First-principles data

formula, symmetry, system, theory, electronic DOS in a window of about ±0.4 eV centered on the Fermi energy [states/eV per atom]
Y8As4P3S, R-3m, "Sb substituting for P, 1 in 6", r2SCAN, 0.163
TaNbMo2C2, "P3m1, no. 156", "substitutional Zr impurity at the Ta site, sublattice concentration 1/4", r²SCAN+D3(BJ), 0.369
Y2Rh3GaGe4, "P-4m2, no. 115", "neutral Ga antisite on the Rh site (5-fold site), 30-atom simulation cell", r2SCAN, 0.370
Ba5Ga5Si, P-6m2, -, HSE06, 0.324
TaCo2Cu, "P4/mmm, no. 123", -, r²SCAN+rVV10, 0.277
Zr2TiN2, C2/m, "neutral Ti-on-Zr antisite (4-fold site), 30-atom cell", r2SCAN, 0.427
La2AgAl7, "P-4m2, no. 115", "neutral Al vacancy defect (site 5 of 5), 30-atom simulation cell", r2SCAN, 0.327
La8AsTe4S3, "R-3m, no. 166", "neutral As self-interstitial, 32-atom simulation cell", HSE06, 0.334